With ωB97M-V//ωB97X-D3(BJ), we obtain for the gas-phase dissociation GaH2(OSiMe3)⁻ → GaH(OSiMe3)⁻ + H (remark: not checked against measurements) a dissociation energy at 0 K of 2.01 eV. Calculations on a Zn interstitial defect in tetraboron carbide (B4C) (space group Cm) (chemical potentials referenced to the elemental phases) with rev-vdW-DF2 with HSE06 band edges (remark: a lower state may be missing; not checked against measurements) yield a formation energy with Fermi level in mid gap of 5.62 eV and a most stable charge with Fermi level in mid gap of 2 e. With harmonic transition-state theory on r2SCAN+rVV10//rev-vdW-DF2, we obtain for cyclo[CCH2CH(O)CHCHCH]_ad + O_ad → cyclo[CCHCH(O)CHCHCH]_ad + OH_ad on the (110) surface of Mo (remark: the same calculation in rev-vdW-DF2 missed its lab check on barriers) a log10 of the forward rate constant in s⁻¹ (200 °C, per site at unit coverages) of -1.4, a log10 of the forward rate constant in s⁻¹ (300 °C, per site at unit coverages) of 1.2, a log10 of the forward rate constant in s⁻¹ (400 °C, per site at unit coverages) of 3.0 and a log10 of the backward rate constant in s⁻¹ (300 °C, per site at unit coverages) of 8.5. With r2SCAN+rVV10, we obtain for R-type 2L-WS2 in a sliding-induced stacking transition from AbA BcB to AbA CaC (ε_xx = ε_yy = -4%, atomic planes listed from the bottom, A/B/C for anions and a/b/c for cations) (remark: not checked against measurements) a peak interlayer shear stress of 415 MPa, a 2D elastic constant C11 of one layer of 212.5 N/m and a 2D elastic constant C12 of one layer of 44.4 N/m. Calculations on an O atom (bonded to 2 In, 1 Ga and 1 Zn; 3.06 Å from the defect) at interstitial H (charge -1; as H on metal; nearest metals Zn at 1.6 Å, Zn at 1.8 Å, In at 2.9 Å, Zn at 3.0 Å and In at 3.3 Å) in amorphous InGaZnO_x (In/Ga/Zn molar ratio 1/1/4) with DFT (r2SCAN) (remark: not checked against measurements; a learned potential made the glass; usually not the lowest form at this charge; without the cell's charged background, about 0.2 eV higher per unit of positive charge; with the core hole its sign may differ) yield an initial-state O 1s binding-energy shift (relative to its element's mean in the defect-free film) of 0.26 eV and an initial-state O 1s binding-energy shift (relative to the same atom without the defect) of -0.23 eV. Calculations on the gas-phase ion-pair formation e⁻ + HfCpF3 → HfF3⁺ + Cp⁻ + e⁻ with PBE0-D3(BJ)//ωB97X-D3(BJ) (remark: not checked against measurements) yield a thermochemical threshold energy at 0 K of 10.58 eV. With r2SCAN+rVV10, we obtain for the etch step (*Ge)SiCl3 + Cl2(g) → *GeCl + SiCl4(g) (Cl2 breaking the last Si-Ge back bond; once the site has reacted with 2 Cl2; Ge in place of three of the site's Si neighbours) on Si(100)-(2×1) surface with every surface dimer terminated by one Cl per atom (surface unit cell of 1.18 nm²) (remark: includes the strain of a crowded layer) a length of the new Ge-Cl bond in the product of 2.24 Å. Calculations on gaseous CF3OCF=CF2⁻ (doublet, anion of: perfluoro(methyl vinyl ether)) with ωB97X-D3(BJ) yield a shortest C-F bond length of 1.355 Å, a longest C-F bond length of 1.398 Å, a C-C bond length of 1.464 Å, a shortest C-O bond length of 1.322 Å and a longest C-O bond length of 1.454 Å. With PBEsol on HSE06 geometries, we obtain for the Cu-N pair (Cu_Zn–N_O) in zincite (zinc monoxide) (charge +2, spin 1, about Cs symmetry, nucleus: Cu with 2 O at 1.85 Å and 1 N at 1.87 Å, part of the defect, 1.87 Å from the atom with the most spin) (remark: transition-metal guests' couplings missed their lab check; much of the isotropic part may be the PAW potential's error; the orbital term is left out, and may be large) an isotropic ⁶³Cu hyperfine coupling a of -129 MHz. Calculations on the reaction Ru(CH2CHCHCH)(PhEt)* → Ru(PhEt)* + CH2CHCHCH* on Ru(10-15) (PhEt: ethylbenzene) with harmonic transition-state theory on r2SCAN+rVV10//rev-vdW-DF2 (remark: the same calculation in rev-vdW-DF2 missed its lab check on barriers) yield a log10 of the forward rate constant in s⁻¹ (200 °C) of 8.0, a log10 of the forward rate constant in s⁻¹ (300 °C) of 8.9, a log10 of the forward rate constant in s⁻¹ (400 °C) of 9.6 and a log10 of the backward rate constant in s⁻¹ (300 °C, per site at unit coverages) of 6.9. With HSE06-D3//r2SCAN+rVV10, we obtain for H2S adsorbed on chlorinated α-Al2O3(0001), with 5.1 terminal Cl and 5.1 bridging OH per nm² (molecular adsorbate, areal density 0.73 nm⁻²) (remark: not checked against measurements) an adsorption energy (negative if bound) of -0.45 eV. With HSE06 on r2SCAN geometries, we obtain for β-Ga2O3 (C2/m) with substitutional Si_Ga at a concentration of 1.6×10²¹ cm⁻³ (4.17% of Ga sites) (neutral dopant in a periodic supercell, site coordinated by 4 O, undoped r2SCAN lattice parameters, C_s site symmetry, without SOC) (remark: not checked against measurements) a dopant scattering potential for electrons (rms matrix element times cell volume, between states 0.67 Å⁻¹ apart and 1.21 eV from the band edge) of 39 eV Å³. Calculations on Si_2O≡Si dangling bond near the Si(001)/SiO2 interface (1.2 Å into the Si from interface 1, total charge +1, reaction: Si-H → H in one of that atom's back bonds) with HISS (remark: one path at one site in one model; the same calculation in HSE06 missed its lab check) yield an energy of the transition state relative to the neutral passivated site alone and a hole at the valence edge of Si of 1.95 eV and an energy of the final state relative to the neutral passivated site alone and a hole at the valence edge of Si of 1.86 eV. With DFT (r2SCAN), we obtain for a Zn atom (bonded to 4 O; 3.39 Å from the defect) at an O vacancy holding one H (charge -1; as H on metal; the missing O was bonded to 3 In and 1 Zn; nearest metals Zn at 1.5 Å, Zn at 1.7 Å, Zn at 1.8 Å, Zn at 2.4 Å and Zn at 3.2 Å) in non-crystalline InGaZnO4 (remark: such values missed their lab check; a learned potential made the glass; metals trap two of the electrons, and in HSE06 such forms are almost never as stable as charge +1; includes a lasting rearrangement of the glass) a quadrupole coupling C_Q of ⁶⁷Zn of -19.2 MHz and a field-gradient asymmetry η of 0.88. With PW6B95-D3(BJ)//ωB97X-D3(BJ), we obtain for the reactant adduct in the vapor-phase ligand-exchange step SiCl(CH3)3 + Al(CH3)3 → Si(CH3)4 + Al(CH3)2Cl (spin singlet) (remark: not checked against measurements) an enthalpy at 298 K relative to the separated reactants of -37.0 kJ/mol. With CCSD(T)//ωB97X-D3(BJ), we obtain for the gas-phase ion-pair formation e⁻ + Rh(NMe2) → Rh⁺ + NMe2⁻ + e⁻ (remark: not checked against measurements; an atom's spin-orbit lowering may be too small) a thermochemical threshold energy at 0 K of 9.19 eV.